crystal, space group, system, method, remark, result
α-quartz SiO2, P3221, "C on O's site next to Zr on Si's site, charge +2, C1 symmetry", HSE06 at r2SCAN's lattice, -, bond length C-O (at the defect) 1.259 Å
gaseous AcOtBu, -, name: tert-butyl acetate, ωB97M-V//ωB97X-D3(BJ), not checked against measurements; the ion is at best metastable, adiabatic electron affinity (the anion is in loosely held pieces) -0.22 eV; anion vertical detachment energy (the anion is in loosely held pieces) 2.93 eV
non-crystalline In-Ga oxide of metal composition In:Ga = 3:1, -, "Ga atom (neighbours O at 1.84, 1.85 and 1.89 Å; H at 1.59 Å; nearest metal In at 2.99 Å; 1.59 Å from the defect) at an O vacancy holding one H (charge +1; as H on metal; the missing O was bonded to 3 In and 1 Ga; nearest metals Ga at 1.8 Å, In at 2.3 Å, In at 2.4 Å, In at 2.8 Å and In at 3.7 Å)", LAK on r2SCAN geometries, such values missed their lab check; a learned potential made the glass, quadrupole coupling C_Q of ⁷¹Ga 21.7 MHz; field-gradient asymmetry η 0.78
Cu2O(100) with 5.6 bridging OH per nm² (a model of copper's native oxide), -, "reaction O-H* + Ru(tmm)(CO)3 → O-Ru(CO)3(tmm·H)* (Ru(tmm)(CO)3 = tricarbonyl(trimethylenemethane)ruthenium) at a full inhibitor layer of 3-hexyne (bound by hexyne + H* → C6H11*; 2.8 per nm²), 1.43 nm² cell, gas at 10 Pa", transition-state theory on optB88-vdW//r2SCAN+rVV10, "not checked against measurements; the product can fall back, so it assumes a further step that takes 1 s; with estimated vibrations", "log10 of the net rate per site in s⁻¹, ignoring competing reactions (150 °C) -32.2; log10 of the net rate per site in s⁻¹, ignoring competing reactions (250 °C) -28.7; log10 of the net rate per site in s⁻¹, ignoring competing reactions (350 °C) -26.3"
L12 ScPd3, -, crystal structure from r2SCAN, HSE06 + Boltzmann transport with a constant mean free path, not checked against measurements, "transverse orbital magnetoresistance Δρ/ρ (averaged over three axes, with field times mean free path at 100 T nm) 0.27 %; transverse orbital magnetoresistance Δρ/ρ (averaged over three axes, with field times mean free path at 1000 T nm) 15 %; longitudinal orbital magnetoresistance Δρ/ρ (averaged over three axes, with field times mean free path at 100 T nm) 0.17 %; longitudinal orbital magnetoresistance Δρ/ρ (averaged over three axes, with field times mean free path at 1000 T nm) 8.6 %"
amorphous InGaZnO4, -, "O atom (bonded to 1 In, 1 Ga and 1 Zn; 3.55 Å from the defect) at interstitial H (charge -1; as a hydroxyl; nearest metals Ga at 2.4 Å, Ga at 2.4 Å, Zn at 2.6 Å, Zn at 3.1 Å and Zn at 3.1 Å)", HSE06 on r2SCAN geometries, "such values missed their lab check; a learned potential made the glass; metals trap two of the electrons, and in HSE06 such forms are almost never as stable as charge +1; includes a lasting rearrangement of the glass; the sign means little, as η is near 1", quadrupole coupling C_Q of ¹⁷O -3.13 MHz
"amorphous mixed oxide of indium, gallium and zinc in the atomic proportions 2:1:1", -, "Ga atom (neighbours O at 1.88, 1.92, 1.97 and 1.98 Å; H at 1.78 Å; nearest metal Zn at 3.04 Å; 1.78 Å from the defect) at interstitial H (charge -1; as H on metal; nearest metals Ga at 1.8 Å, In at 2.0 Å, Zn at 2.5 Å, In at 3.1 Å and Ga at 3.2 Å)", r2SCAN ΔSCF, "not checked against measurements; a learned potential made the glass; usually not the lowest form at this charge; without the cell's charged background, about 0.2 eV higher per unit of positive charge", core-level Ga 2p binding-energy shift (relative to its element's mean in the defect-free film) 0.02 eV
Ir(C2H4)(acac)* → Ir(C2H4)* + acac* on Ir(111), -, acac: acetylacetonate, harmonic transition-state theory on rev-vdW-DF2, "this method missed its lab check on barriers; no saddle, and the path may rise further", "log10 of the forward rate constant in s⁻¹ (200 °C) 8.3; log10 of the forward rate constant in s⁻¹ (300 °C) 9.4; log10 of the forward rate constant in s⁻¹ (400 °C) 10.1; log10 of the backward rate constant in s⁻¹ (300 °C, per site at unit coverages) 9.1"